First-principles data

formula  system  method  remark  result
CH<sub>3</sub>CH<sub>2</sub>OH(ads) → CH<sub>2</sub>CH<sub>2</sub>OH(ads) + H(ads) on Mo(110) at a CO precoverage of 10.7 nm⁻²  cell cross-section 1.12 nm^2  harmonic transition-state theory on optB88-vdW//rev-vdW-DF2  the same calculation in rev-vdW-DF2 missed its lab check on clean surfaces' barriers; the barrier may be too high, as the path starts above the reactants' lowest state  log10(k<sub>f</sub>/s⁻¹) at 200 °C -0.1; log10(k<sub>f</sub>/s⁻¹) at 300 °C 2.0; log10(k<sub>f</sub>/s⁻¹) at 400 °C 3.6; log10 of the reverse rate constant in s⁻¹ at 300 °C, per site at unit coverages 4.6; common logarithm of the reaction probability per surface collision from the gas phase at 300 °C, layer blocking not included -12.6
dissociation of cyclo[CH<sub>2</sub>CH<sub>2</sub>CHCHCH]* into CpH* and H* on the Rh(100) surface  -  harmonic transition-state theory on optB88-vdW//rev-vdW-DF2  the same calculation in rev-vdW-DF2 missed its lab check on barriers  log10(k<sub>f</sub>/s⁻¹) at 200 °C 10.2; log10(k<sub>f</sub>/s⁻¹) at 300 °C 10.6; log10(k<sub>f</sub>/s⁻¹) at 400 °C 10.9; log10 of the reverse rate constant in s⁻¹ at 300 °C, per site at unit coverages 5.8
Al(CH<sub>3</sub>)<sub>2</sub>Cl* → Al(CH<sub>3</sub>)Cl* + CH<sub>3</sub>* over NiAl(110) terminated by Al and Ni, PF<sub>3</sub> precoverage 3.2 nm⁻²  cell cross-section 0.94 nm^2  harmonic transition-state theory on rev-vdW-DF2  this method missed its lab check on clean surfaces' barriers; it may split as it lands; may be too fast, as any rise to the separated fragments isn't counted  log10(k<sub>f</sub>/s⁻¹) at 200 °C 9.3; log10(k<sub>f</sub>/s⁻¹) at 300 °C 9.8; log10(k<sub>f</sub>/s⁻¹) at 400 °C 10.2
HCOOH* → HCOO* + H* on acac-precovered Ir(211) (1.6 acac/nm²)  1.82 nm² cell, acac: acetylacetonate  harmonic transition-state theory on RPBE//rev-vdW-DF2  the layer rearranges into a lower form than its reference; the layer has a lower arrangement that the search missed; counts from the reactant's rearranged layer; the top may be too high, as its layer is in a higher form than the reactant's; the search may have missed a lower arrangement of the layer  log10(k<sub>f</sub>/s⁻¹) at 200 °C 12.2; log10(k<sub>f</sub>/s⁻¹) at 300 °C 12.3; log10(k<sub>f</sub>/s⁻¹) at 400 °C 12.4; log10 of the reverse rate constant in s⁻¹ at 300 °C, per site at unit coverages 1.5
the reaction Ru(CH2CHCHCH2)(CO)3* → Ru(CO)3* + CH2CHCHCH2* on Ru(0001) precovered with 7.5 NH per nm²  1.59 nm² cell  harmonic transition-state theory on r²SCAN+rVV10//rev-vdW-DF2  the same calculation in rev-vdW-DF2 missed its lab check on clean surfaces' barriers; a ligand is bound by another atom than usual; the layer has a lower arrangement that the search missed; no saddle, and the path may rise further; may be too fast, as any rise to the separated fragments isn't counted  log10(k<sub>f</sub>/s⁻¹) at 200 °C 1.8; log10(k<sub>f</sub>/s⁻¹) at 300 °C 4.2; log10(k<sub>f</sub>/s⁻¹) at 400 °C 5.8